DFT results

hexagonal GaN (P63mc) with Si substituting for 6.25% of the Ga atoms (2.7×10²¹ cm⁻³), periodic array of neutral dopants, at the undoped r2SCAN lattice, no spin-orbit coupling
functional: HSE06 on r²SCAN geometries
remark: not checked against measurements
doping-induced valence band edge shift (aligned at the host cores): -0.085 eV
retained spectral weight at the valence band maximum (VBM): 85 %
Si share of the VB edge: 0.3 %
CBM shift upon doping, with host-core alignment: -0.359 eV
conduction-band-edge spectral weight after doping: 97 %
Si share of the CB edge: 3.0 %

gas-phase dissociation Zn(dmae)2 → Zn(dmae) + dmae, dmae: 2-dimethylaminoethoxo
functional: PBE0-D3(BJ)//ωB97X-D3(BJ)
remark: not checked against measurements
ΔE$_{diss}$(0 K): 3.97 eV

amorphous phase of In-Ga-Zn-O with 3:1:2 cation stoichiometry, In atom (neighbours O at 2.13, 2.13, 2.20 and 2.33 Å; nearest metal Zn at 3.07 Å; 2.05 Å from the defect) with the most spin in its sphere at an O vacancy (charge +1; the missing O was bonded to 3 In; nearest metals In at 2.1 Å, In at 2.3 Å, In at 3.0 Å, Zn at 3.4 Å and Zn at 3.4 Å)
functional: LAK on r²SCAN geometries
remark: not checked against measurements; a learned potential made the glass; it may ionize in a larger cell; the isotropic part lacks core polarization; this form is never the stable one in HSE06
isotropic hyperfine interaction with the indium-115 nucleus: 4376 MHz
¹¹⁵In hyperfine coupling tensor principal component (smallest in magnitude): 4290 MHz
principal value of A(¹¹⁵In) with the second-largest magnitude: 4295 MHz
principal value of A(¹¹⁵In) with the largest magnitude: 4545 MHz

single gas-phase pair of neutral O and Co atoms, lowest electronic state found, the interaction energy over the bare nuclei's repulsion
functional: scalar-relativistic r²SCAN
remark: not checked against measurements
screening function at an interatomic distance of 0.125 Å: 0.420
screening function at an interatomic distance of 0.15 Å: 0.365
screening function at an interatomic distance of 0.2 Å: 0.276
screening function at an interatomic distance of 0.25 Å: 0.213
screening function at an interatomic distance of 0.3 Å: 0.169
screening function at an interatomic distance of 0.35 Å: 0.138

an interstitial N2 molecule in amorphous In-Zn oxide (In:Zn = 2:1), Fermi level at the conduction band minimum, against N2 gas
functional: HISS
remark: a learned potential made the glass; not checked against measurements; without dispersion
standard deviation of the defect formation energy over void-adjacent sites (q = 0): 0.40 eV

tetragonal Sc$_2$RuIn (P4/mmm, No. 123), (100) top surface, current in that plane and perpendicular to [010], single crystal with fully diffuse surfaces
functional: r²SCAN + a Boltzmann size-effect model
remark: not checked against measurements; its bulk resistivity comes from a calculation that missed its lab check
ρ$_{film}$ (5 nm, 295 K): 14.0 μΩ-cm
ρ$_{film}$ (10 nm, 295 K): 11.5 μΩ-cm
ρ$_{film}$ (20 nm, 295 K): 10.2 μΩ-cm

amorphous phase of In-Ga-Zn-O with 2:1:1 cation stoichiometry, O atom (neighbours Zn at 1.97 Å (which has 5 O), In at 2.10 Å (5 O), In at 2.21 Å (5 O), In at 2.48 Å (5 O)), defect-free, quenched sample 4, 1 eV broadening, energy scale calibrated to ZnO's measured peak
functional: LAK with a full core hole on r²SCAN geometries
remark: such values missed their lab check; a learned potential made the glass
oxygen K-edge XAS onset (0.25 Mb cross-section threshold): 531.08 eV
intensity-weighted mean energy of the O K-edge absorption (528–548 eV): 538.53 eV
oxygen K-edge absorption peak energy (1st of 4 peaks): 532.4 eV
O K-edge photoabsorption peak location (no. 2 of 4): 535.6 eV
hν at O K-edge XAS peak 3 of 4: 540.4 eV
oxygen K-edge absorption peak energy (4th of 4 peaks): 543.7 eV

gas-phase dissociative electron attachment e⁻ + SiH2(OtBu) → SiH(OtBu) + H⁻
functional: r²SCAN-D4//ωB97X-D3(BJ)
remark: not checked against measurements
minimum energy thermochemically required for the reaction at 0 K: 1.89 eV

pristine AlN(10-10) after adsorption of 2.2 HF/nm², reaction HF(g) → HF(surface, split or whole), 0.93 nm² cell
functional: (RPA+rSE)@PBEsol//r²SCAN+rVV10
remark: not checked against measurements
average reaction energy from zero to this coverage: -3.78 eV

coherent epitaxial Re layer on clean MgO(100)
functional: r²SCAN+rVV10
remark: this method missed its lab check on wetting
layer 1 addition energy per atom, relative to the equilibrium bulk metal (negative: wets): 4.22 eV
energy change per atom on transferring metal from its unstrained bulk to monolayer 2: -1.56 eV
energy change per atom on transferring metal from its unstrained bulk to monolayer 3: 1.12 eV
surface energy change Δγ at 1 ML, with the film metal referenced to its bulk: 7.69 J m-2
energy released per atom on forming the first monolayer from free gas-phase atoms (positive if exothermic): 3.74 eV

amorphous phase of In-Ga-Zn-O with 1:1:2 cation stoichiometry, O atom (neighbours Ga at 1.83 Å (which has 4 O), Zn at 1.89 Å (4 O), Zn at 1.95 Å (4 O)), defect-free, quenched sample 1, 1 eV broadening, energy scale calibrated to ZnO's measured peak
functional: r²SCAN with half a core hole
remark: such values missed their lab check; a learned potential made the glass
oxygen K-edge XAS onset (0.25 Mb cross-section threshold): 532.43 eV
intensity-weighted mean energy of the O K-edge absorption (528–548 eV): 538.96 eV
oxygen K-edge absorption peak energy (1st of 3 peaks): 536.2 eV
O K-edge photoabsorption peak location (no. 2 of 3): 537.7 eV
hν at O K-edge XAS peak 3 of 3: 545.6 eV

Si-I, zirconium at an interstitial site, charge 0, spin 1, about C3v symmetry, nucleus: Zr with 10 Si at 2.48 to 2.83 Å, part of the defect and with the most spin
functional: HSE06
remark: hardly checked against measurements for such a metal; the ground state is unsure; not fully relaxed; the orbital term is left out, and may be large; the isotropic part lacks core polarization
⁹¹Zr anisotropic hyperfine coupling constant b (A∥ = a + 2b): 2.95 MHz